r2SCAN+rVV10 run on Na2Ag2NpTe4 (C2/m) finished: electric field gradient (EFG) Vzz at sodium nuclei = 0.46 ×10²¹ V/m², (Vxx − Vyy)/Vzz at the Na site = 0.22, Na NQCC (absolute value) = 1.16 MHz, frequency of the uppermost Na NQR line = 0.587 MHz, electric field gradient (EFG) Vzz at silver nuclei = 1.27 ×10²¹ V/m², (Vxx − Vyy)/Vzz at the Ag site = 0.80
r2SCAN shifted to the HSE06 gap run on CrThO4(IO3)2 (P2_12_12_1) finished: long-wavelength limit of the optical refractive index n∞ = 2.08, high-frequency dielectric constant = 4.35, index of refraction n for 589 nm light = 2.16, zero-frequency electronic birefringence Δn(0) = 0.119, Δn at 589 nm = 0.132, νd = 20
r2SCAN run on LiHg2CdF8 (P-1) finished: shortest Li–F bond length = 1.94 Å, shortest Hg–F bond length = 2.16 Å, shortest Cd–F bond length = 2.25 Å
r2SCAN run on La11Rh4Ga9 (Cmmm) finished: plasma frequency = 2.66 eV, √⟨v_F²⟩ = 3.11 ×10⁵ m/s, ρλ = 23.3 ×10⁻¹⁶ Ω m², lowest plasma frequency ωp = 1.74 eV, maximum plasma frequency = 3.72 eV, ρλ along the most favorable axis = 12.9 ×10⁻¹⁶ Ω m²